Simulation summary

Compound, System, Functional, Remark, "In 1s binding energy shift without final-state effects, relative to the In average in the defect-free film [eV]", Initial-state ΔBE(In 1s) vs. the same atom without the defect [eV]
InGaZnO4 with an amorphous structure, "In atom (bonded to 5 O; 3.27 Å from the defect) at interstitial H (charge -1; as H on metal; nearest metals Ga at 1.6 Å, Ga at 2.1 Å, Zn at 3.3 Å, In at 3.3 Å and Ga at 3.3 Å)", r²SCAN, "not checked against measurements; a learned potential made the glass; usually not the lowest form at this charge; without the cell's charged background, about 0.2 eV higher per unit of positive charge; with the core hole its sign may differ", 0.40, -0.10